DFT results

CCSD(T)//PBE0-D3(BJ) gives the gas-phase reaction ZrF(OH)3 → Zr(OH)3 + F (remark: not checked against measurements) an enthalpy of bond dissociation at 298 K of 642.5 kJ mol⁻¹.